Crystal  Space group  Case  Theory  Remark  Result
amorphous Al₂O₃ surface with an OH density of 7.2 nm⁻²  -  reaction Mo(CO)6 → Mo(CO)5* + CO at a full inhibitor layer of 1-octanethiol (bound by OctSH + OH* → C8H17S* + H2O; 4.5 per nm²), less one molecule per cell,, surface cell area 1.11 nm², p = 10 Pa  transition-state theory on r2SCAN+rVV10  not checked against measurements; from a constrained structure, not a true saddle; one patch of a glass that a learned potential made; the final products' energy is unknown; the slab has a lower form; with estimated vibrations  log10 of the net rate per site in s⁻¹, ignoring competing reactions (150 °C) -47.2; log10 of the net rate per site in s⁻¹, ignoring competing reactions (250 °C) -38.2; log10 of the net rate per site in s⁻¹, ignoring competing reactions (350 °C) -32.1
amorphous SiO2 with 4.1 OH per nm²  -  reaction OH* + aniline → NHPh* + H2O (surface group's replacement), 1.45 nm² cell  HSE06-D3(BJ)//r2SCAN+rVV10  not checked against measurements; a higher saddle may lie on the way; one patch of a glass that a learned potential made  activation barrier (from the adsorbed state) 1.67 eV; transition-state energy (relative to the separated reactants) 0.51 eV; reverse barrier (from the adsorbed products) 0.73 eV; overall barrier (largest rise from any state to a later one, desorption included) 1.67 eV
gaseous InCl3(OH2)  -  name: aquatrichloroindium  binary-encounter-Bethe (BEB) theory on Hartree-Fock orbitals with an ωB97M-V threshold  not checked against measurements  peak total electron-impact ionization cross section 15.0 Å²; electron energy at the peak of the ionization cross section 75 eV
hexagonal Ti₅Si₃  P6₃/mcm  neutral Ti-site vacancy (V(Ti)), lowest-energy V_Ti site, Δμ_Ti = 0 relative to the elemental phase  PBEsol on rescaled r2SCAN geometries  not checked against measurements  formation energy 3.0 eV
diamond cubic Si  -  substitutional Ni dopant (Ni(Si)), total spin moment of 0 μB in the 0 charge state and 1 μB in the -1 charge state  HISS  the spin is unsure; other motions may carry the capture; the carrier changes its orbital on the way; such barriers missed their lab check, and real ones can be far lower  Marcus capture barrier (hole capture at charge -1) 0.27 eV
monoclinic HfO2  P21/c  Cu on Hf's site  DFT-HSE06  -  distance from the Cu atom to its nearest neighbour, O (charge +3) 1.76 Å; displacement of the Cu atom from the lattice site (charge +3) 0.90 Å; distance from the Cu atom to its nearest neighbour, O (charge +2) 1.78 Å; displacement of the Cu atom from the lattice site (charge +2) 0.72 Å; distance from the Cu atom to its nearest neighbour, O (charge +1) 1.78 Å; displacement of the Cu atom from the lattice site (charge +1) 0.67 Å
CHCC(ads) → CH(ads) + C2(ads) on Ru(0001)  -  -  r2SCAN+rVV10//rev-vdW-DF2  the same calculation in rev-vdW-DF2 missed its lab check  activation barrier from the adsorbed reactant 1.02 eV
H₃O⁺-mediated Si–N bond hydrolysis in Si(OH)₃–NHCH₃ (SiCN cluster model) in aqueous solution  -  3 additional explicit H₂O, etchant at 1 mol L⁻¹, associative reaction path  PBE0-D3(BJ)/SMD//B3LYP-D4  this method missed its lab check; the change with temperature is unreliable; ωB97M-V's Si-N barriers are far below those from measured etch rates  log10 of the Eyring rate per bond in s⁻¹ (80 °C, 1 mol/L of etchant) 7.2; log10 of the Eyring rate per bond in s⁻¹ (160 °C, 1 mol/L of etchant) 7.9
the aqueous equilibrium [NbOCl(OH)3(H2O)]⁻ + Cl⁻ + H⁺ ⇌ [NbOCl2(OH)2(H2O)]⁻ + H2O  -  -  r2SCAN-D4/SMD//B3LYP-D4 with 12 explicit outer waters  not checked against measurements, and ωB97M-V/SMD's mean absolute error on binding constants is 1.8 log units  log10 of the equilibrium constant at 25 °C -4.4
a-InGaZnO₄ (cooling rate 270 K/ps)  -  O atom (bonded to 1 In, 1 Ga and 1 Zn; 2.68 Å from the defect) at an O vacancy holding two H (charge 0; as two H on metals; the missing O was bonded to 2 Ga and 1 Zn; nearest metals Zn at 1.8 Å, Ga at 2.0 Å, Ga at 2.2 Å, In at 3.6 Å and Zn at 3.7 Å)  HSE06 on r2SCAN geometries  such values missed their lab check; a learned potential made the glass; includes a lasting rearrangement of the glass  quadrupole coupling C_Q of ¹⁷O 5.09 MHz
amorphous multicomponent oxide with In, Ga and Zn cations in a mole ratio of 1:1:4  -  In atom (bonded to 6 O; 3.53 Å from the defect) at an O vacancy holding two H (charge 0; as two H on metals; the missing O was bonded to 1 In and 3 Zn; nearest metals Zn at 1.9 Å, Zn at 2.1 Å, Zn at 2.3 Å, In at 2.6 Å and Zn at 3.1 Å)  LAK on r2SCAN geometries  such values missed their lab check, which had only other elements; a learned potential made the glass  quadrupole coupling C_Q of ¹¹⁵In 95 MHz
bixbyite In₂O₃  -  Cr at the In position (Cr(In)), minimum-energy configuration at every charge state  DD-r2SCAN  the supercell may bias an open shell's anisotropy; not checked against measurements  slope of the formation energy with tensile biaxial strain in the (001) plane (charge 0) 92 meV/%; slope of the formation energy with tensile strain under uniaxial stress along [110] (charge 0, minimum over orientations) 26 meV/%; slope of the formation energy with tensile strain under uniaxial stress along [110] (charge 0, maximum over orientations) 37 meV/%
3C-SiC  F4̄3m  Fe at the C position (Fe(C)), net charge +2, 2 unpaired e⁻, Fe relaxes off-site to a V-Fe_i-like complex, 1E20 defects/cc, no scattering by free electrons or holes  r2SCAN + T-matrix and Boltzmann transport  this method missed its lab check on dopants that give free carriers; leaves out scattering by the defect's spin or reorientation  mean phonon-defect scattering rate from the mass change alone (2 THz) 0.18 ns⁻¹; mean phonon-defect scattering rate from the mass change alone (3 THz) 1.1 ns⁻¹; mean phonon-defect scattering rate from the mass change alone (4 THz) 4.6 ns⁻¹; mean phonon-defect scattering rate from the mass change alone (6 THz) 60 ns⁻¹; mean phonon-defect scattering rate from the mass change alone (8 THz) 120 ns⁻¹; mean phonon-defect scattering rate from the mass change alone (12 THz) 46 ns⁻¹
rhodium in place of an zirconium atom in amorphous Zr₄₁Si₁₁N₄₈  -  arithmetic mean over sites  DFT-r2SCAN  a learned potential made the glass  Bader charge of Rh -0.26 e; Bader volume of Rh 20.2 Å³; magnetic moment of Rh 0.0 μB; distance from Rh to its nearest atom 2.13 Å
lone Na ad-atom on Co(0001)  -  -  r2SCAN+rVV10  this method missed its lab check on barriers  hopping diffusion barrier in the easiest direction 0.007 eV
the reaction PF* → F* + P* on Si-terminated tetragonal MoSi2(112)  -  -  optB88-vdW//rev-vdW-DF2  not checked against measurements; the surface itself rearranges  reaction energy (each species adsorbed separately) -1.84 eV
gas-phase dissociative electron attachment e⁻ + MgCl(NMe2) → MgCl⁻ + NMe2  -  -  PBE0-D3(BJ)//ωB97X-D3(BJ)  not checked against measurements  thermochemical threshold energy at 0 K 1.11 eV
gaseous SeO  -  name: selenium monoxide  B2GP-PLYP-D3(BJ)//ωB97X-D3(BJ)  not checked against measurements  vertical ionization energy 9.86 eV; adiabatic ionization energy 9.88 eV; vertical electron affinity 1.16 eV; anion vertical detachment energy 1.37 eV
single W adatom on the Cu(100) surface whose outermost layer is one-quarter Si  -  -  r2SCAN+rVV10  the adatom is metastable, as it's lower once it enters or rearranges the surface; functionals disagree on its spin; the added element's arrangement is assumed  distance to the nearest Si atom (at its lowest site) 2.36 Å; height above the clean surface's outermost atom (at its lowest site) 1.53 Å; Bader charge (at its lowest site) 0.08 e; magnitude of its Hirshfeld spin moment (at its lowest site) 2.53 μB
zinc-blende InP  F-43m  Ga on In's site, neutral, 1e20 defects/cm³  PBEsol (partly with r2SCAN force constants) + T-matrix and Boltzmann transport  the same calculation in r2SCAN missed its lab check  lattice thermal conductivity at 300 K (with only the defect's mass change) 37.9 W/(m K); lattice thermal conductivity at 300 K (with only the defect's force-constant change) 40.3 W/(m K)
amorphous In-Ga-Zn oxide (In:Ga:Zn = 3:1:2)  -  O atom (bonded to 3 In and 1 Zn; 3.07 Å from the defect) (the highest in coupling of 3 such) at interstitial H (charge -1; as a hydroxyl; nearest metals Zn at 2.3 Å, Zn at 2.5 Å, In at 2.6 Å, In at 2.6 Å and In at 2.9 Å)  LAK on r2SCAN geometries  such values missed their lab check; a learned potential made the glass; it may ionize in a larger cell; metals trap two of the electrons, and in HSE06 such forms are almost never as stable as charge +1  quadrupole coupling C_Q of ¹⁷O 4.10 MHz
gas-phase ion-pair formation e⁻ + GeCl3(StBu) → GeCl3⁻ + StBu⁺ (rearranged) + e⁻  -  -  B2GP-PLYP-D3(BJ)//ωB97X-D3(BJ)  not checked against measurements  thermochemical threshold energy at 0 K 5.69 eV
reaction ZrCl₂(OH)(g) + e⁻ → ZrCl₂⁺(g) + OH(g) + 2e⁻  -  -  ωB97M-V//ωB97X-D3(BJ)  not checked against measurements  thermochemical threshold energy at 0 K 12.90 eV
H_i in a-In-Ga-Zn-O (In:Ga:Zn = 1:3:6)  -  averaged across sites  DFT-HSE06  a learned potential made the glass; probably too shallow; leaves out levels buried in the valence band, so may be too shallow  filled Kohn-Sham level of H relative to the conduction band minimum (charge -1) -2.16 eV